DFT results

TaMo3 (space group No. 129), Zr-on-Ta substitution (Zr_Ta), 1 in 8; r²SCAN; cell parameter a 3.182 Å; lattice constant c 12.84 Å; ⟨dNN⟩ (dopant site, 8-fold coordination) 2.822 Å; ΔV/V (per-atom volumes) 0.562 %
Ba3Dy2O5Cl2 (space group No. 69); PBEsol; cell parameter a 6.189 Å; cell parameter along the b axis 6.190 Å; lattice constant c 24.73 Å
perovskite KUO3, Ti-on-U substitution (Ti_U), 1 in 7; PBEsol; cell parameter a 4.217 Å; ⟨dNN⟩ (dopant site, 6-fold coordination) 2.009 Å; ΔV/V (per-atom volumes) -4.679 %
Fe6Co3PtNi2 (space group P4/mmm); PBEsol; cell parameter a 2.646 Å; lattice constant c 19.50 Å
TiNb2Cu (space group P4mm), Mo substituting for Ti, 1 in 8; r²SCAN; cell parameter a 3.288 Å; lattice constant c 5.966 Å; ⟨dNN⟩ (dopant site, 14-fold coordination) 2.936 Å; ΔV/V (per-atom volumes) -0.267 %
wolframite-type scandium tantalate (space group No. 13), In-on-Sc substitution (In_Sc), 1 in 8; HSE06; cell parameter a 4.806 Å; cell parameter along the b axis 5.700 Å; lattice constant c 5.116 Å; ⟨dNN⟩ (dopant site, 6-fold coordination) 2.158 Å; ΔV/V (per-atom volumes) 0.506 %
In4Ga2Te3Se3 (space group No. 8); r2SCAN+D3(BJ); cell parameter a 20.79 Å; cell parameter along the b axis 4.082 Å; lattice constant c 9.747 Å
AuAg2 (space group No. 70); r²SCAN; cell parameter a 5.896 Å; cell parameter along the b axis 5.899 Å; lattice constant c 23.97 Å
MgPd4In3 (space group No. 139); r²SCAN; cell parameter a 4.586 Å; lattice constant c 12.96 Å
HPb2PF10 (space group No. 2), Ge-on-Pb substitution (Ge_Pb), 1 in 4; r2SCAN+rVV10; cell parameter a 4.539 Å; cell parameter along the b axis 4.693 Å; lattice constant c 8.664 Å; ⟨dNN⟩ (dopant site, 5-fold coordination) 2.244 Å; ΔV/V (per-atom volumes) -0.803 %
HfTi3P2 (space group I4mm); r²SCAN; cell parameter a 3.622 Å; lattice constant c 14.07 Å; density 6.907 g/cm³; average distance from each atom to its closest neighbor 2.597 Å; closest atom–atom distance 2.561 Å
HfSeH2 (space group No. 160); HSE06; cell parameter a 3.473 Å; lattice constant c 13.69 Å; density 9.038 g/cm³; average distance from each atom to its closest neighbor 2.166 Å; average bond length from Hf to its 6 closest atoms 2.086 Å
MgSc4Ag5 (space group No. 123), Y-on-Sc substitution (Y_Sc) (site 2 of 2), 1 in 16; r²SCAN; cell parameter a 3.399 Å; lattice constant c 17.13 Å; ⟨dNN⟩ (dopant site, 8-fold coordination) 3.079 Å; ΔV/V (per-atom volumes) 1.008 %
LiCd2AlSe4 (space group No. 82), Ga-on-Al substitution (Ga_Al), 1 in 5; r²SCAN; cell parameter a 5.895 Å; lattice constant c 11.85 Å; ⟨dNN⟩ (dopant site, 4-fold coordination) 2.419 Å; ΔV/V (per-atom volumes) 0.106 %
Ti3Ni (space group No. 44); r²SCAN; cell parameter a 2.872 Å; cell parameter along the b axis 8.864 Å; lattice constant c 4.832 Å
chalcopyrite zinc silicon phosphide, Sn-on-Si substitution (Sn_Si), 10% Sn; HSE06; cell parameter a 5.427 Å; lattice constant c 10.56 Å; ⟨dNN⟩ (dopant site, 4-fold coordination) 2.477 Å; ΔV/V (per-atom volumes) 1.790 %